Compound & Space group & Case & Functional & Remark & Result \\
\hline
alpha-quartz SiO2 & P3221 & Hf on Si's site & r2SCAN with HSE06 band edges & - & highest stable charge 1 e \\
Si(111) with one H bonded to every outermost Si atom & - & etch step (*Si)3SiF + HF(g) + HF(g) → (*Si)2SiF2 + *SiH + HF(g) (HF breaking the Si-Si back bond, with a second HF as the proton's relay), 1.15 nm² supercell & RPBE//r2SCAN+rVV10 & not checked against measurements & co-adsorption energy of both molecules before reaction (negative if bound) -0.25 eV; reaction energy (from the separated reactants to the separated products) -0.03 eV; reaction energy (from the separated reactants to the adsorbed products, before desorption) -0.10 eV; desorption energy of the gaseous product 0.07 eV \\
gas-phase dissociative electron attachment e⁻ + AlMe(NH2)2 → Al(NH2)2 + CH3⁻ & - & - & B2GP-PLYP-D3(BJ)//ωB97X-D3(BJ) & not checked against measurements & thermochemical threshold energy at 0 K 3.61 eV \\
gas-phase reaction MoF5(NH2) → MoF5 + NH2 & - & - & ωB97M-V//PBE0-D3(BJ) & not checked against measurements & bond dissociation enthalpy at 298 K 202.4 kJ/mol; Gibbs energy of reaction at 298 K and 1 bar 149 kJ/mol; Gibbs energy of reaction at 500 K and 1 bar 113 kJ/mol; Gibbs energy of reaction at 700 K and 1 bar 79 kJ/mol \\
amorphous mixed oxide of indium, gallium and zinc in the atomic proportions 1:1:2 & - & 18 Ga atoms, defect-free, melt-quenched sample 1 & r2SCAN & not checked against measurements; a learned potential made the glass & standard deviation over atoms of the initial-state Ga 1s shift 0.23 eV; lowest initial-state Ga 1s binding-energy shift (relative to their mean) -0.34 eV; highest initial-state Ga 1s binding-energy shift (relative to their mean) 0.62 eV \\
gaseous butane & - & C atom (bonded to 3 H and C; one of 2 alike), isolated-molecule calculation & r2SCAN ΔSCF on r2SCAN+rVV10 geometries & - & core-level C 1s binding energy (from the vacuum level, calibrated to one measured line) 290.47 eV; core-level C 1s binding-energy shift (relative to C bonded to 4 H in gaseous CH4) -0.37 eV; initial-state part of the C 1s shift (relative to C bonded to 4 H in gaseous CH4) 0.15 eV; final-state (screening) part of the C 1s shift (relative to C bonded to 4 H in gaseous CH4) -0.52 eV \\
breakup of surface-bound I2 into 2 adsorbed I on Al$_3$Ti(110) terminated by Al & - & - & harmonic transition-state theory on RPBE//rev-vdW-DF2 & no saddle, as the path falls straight to the products; a reactant or product has no intact minimum & log10 of the backward rate constant in s⁻¹ (300 °C, per site at unit coverages) 5.7 \\
clean Cu(111) & - & reaction PhPO3H2 → C6H6O3P* + H* (by O-H scission; PhPO3H2 = phenylphosphonic acid), surface cell area 0.88 nm² & rev-vdW-DF2//r2SCAN+rVV10 & r2SCAN+rVV10 missed its lab check on barriers & activation barrier (from the adsorbed state) 0.57 eV; transition-state energy (relative to the separated reactants) -0.49 eV \\
fluorine-on-oxygen substitutional defect in InGaZnO$_4$ (amorphous, 3 K/ps cooling) & - & host O site with Ga/Zn/Zn/In neighbours originally at 1.88/2.02/2.10/2.29 Å, E$_F$ at CB minimum, w.r.t. ½F$_2$ and ½O$_2$ & HSE06 (relaxed in HSE06) & a learned potential made the glass; not checked against measurements; one site in one model; the ion has left its site, so it's more like an interstitial near a neutral vacancy & formation energy (charge -1) 0.58 eV \\
gaseous AlH2(NH3)⁺ & - & singlet, cation of: amminedihydridoaluminium & ωB97X-D3(BJ) & - & zero-point energy 1.433 eV; lowest harmonic wavenumber 46 cm-1; highest harmonic wavenumber 3530 cm-1 \\
the Σ29 (520)[001] symmetric tilt grain boundary in diamond-cubic Ge & - & - & PBEsol & not checked against measurements; may depend on the cell's size & work of separation 1.75 J/m² \\
adsorbed cyclo[C(C(CH$_2$)(CH$_3$))CHCHC(CH$_3$)CHCH] on the Ru(0001) surface & - & - & rev-vdW-DF2 & this method missed its lab check & adsorption energy (negative if bound) -3.99 eV; formation energy (against CH4(g) and H2(g)) 5.97 eV \\
monoclinic HfO$_2$ & - & Co in an interstitial position (Co$_{i}$), most stable configuration of each charge state & HSE06 & not checked against measurements & transition level above valence band (+3/+2) 1.05 eV; pressure coefficient of the transition level's height above the valence band (+3/+2) -12 meV/GPa; pressure coefficient of the transition level's depth below the conduction band (+3/+2) 12 meV/GPa \\
amorphous Si$_3$N$_4$ surface with 4.3 NH$_2$ nm⁻² and 4.3 NH nm⁻² & - & reaction [C5H7O2]* + Mo(PhEt)2 → [C5H7O2]Mo(PhEt)* + PhEt (Mo(PhEt)2 = bis(ethylbenzene)molybdenum) at a full inhibitor layer of acetylacetone (enol) (bound by Hacac + NH2* → C5H7O2* + NH3; 3.4 per nm²), less one molecule per cell,, 1.16 nm² slab cell, gas phase at 10 Pa & transition-state theory on optB88-vdW//r2SCAN+rVV10 & not checked against measurements; from a constrained structure, not a true saddle; its edge-sharing tetrahedra may be unusually reactive; one patch of a glass that a learned potential made; the slab has a lower form; the top may be a constrained point on the way into the layer; with estimated vibrations & log10 of the reaction probability per collision (250 °C) -8.9 \\
3C-SiC & F$\bar{4}$3m & Si-site Cu (Cu$_{Si}$), charge state 0, 3 unpaired spins, defect concentration 1e20 cm⁻³ & HSE06 (partly with r2SCAN force constants) + T-matrix and Boltzmann transport & the same calculation in r2SCAN missed its lab check; leaves out scattering by the defect's spin or reorientation; may not be converged in the phonon mesh; from a small supercell, whose images affect the defect strongly & lattice thermal conductivity at 300 K (free paths limited by boundaries to 20 nm) 30.3 W/(m K); lattice thermal conductivity at 300 K (free paths limited by boundaries to 100 nm) 65.5 W/(m K); lattice thermal conductivity at 300 K (free paths limited by boundaries to 1000 nm) 110 W/(m K) \\
amorphous mixed oxide of indium, gallium and zinc in the atomic proportions 2:1:2 & - & O atom (bonded to 3 In and 1 Zn; 3.76 Å from the defect) at interstitial H (charge +1; as a hydroxyl; nearest metals In at 2.6 Å, In at 2.7 Å, Zn at 2.7 Å, Zn at 2.8 Å and Zn at 3.0 Å) & r2SCAN & not checked against measurements; a learned potential made the glass; without the cell's charged background, about 0.2 eV higher per unit of positive charge; with the core hole its sign may differ & initial-state O 1s binding-energy shift (relative to its element's mean in the defect-free film) 0.44 eV; initial-state O 1s binding-energy shift (relative to the same atom without the defect) 0.28 eV \\